Calculated properties

- gaseous FeCp(CO), name: carbonyl(cyclopentadienyl)iron: ωB97M-V//ωB97X-D3(BJ) (remark: not checked against measurements; spin-contaminated) electron affinity (vertical) 0.27 eV, AEA 0.55 eV, anion vertical electron detachment energy (VEDE) 0.77 eV
- gaseous WI5, name: tungsten pentaiodide: PBE0-D3(BJ)//ωB97X-D3(BJ) (remark: not checked against measurements; probably a little low, as the bonds to iodine come out too short) electron affinity (vertical) 3.08 eV, anion vertical electron detachment energy (VEDE) 3.41 eV
- gaseous MnBr(CO)2, name: bromodicarbonylmanganese: ωB97M-V//ωB97X-D3(BJ) (remark: not checked against measurements; spin-contaminated) electron affinity (vertical) 1.21 eV
- gaseous NiI2, name: nickel diiodide: CCSD(T)//ωB97X-D3(BJ) (remark: not checked against measurements; not a one-electron transition, so may not be a spectrum's first strong band; probably a little low, as the bonds to iodine come out too short) electron affinity (vertical) 3.38 eV, anion vertical electron detachment energy (VEDE) 3.45 eV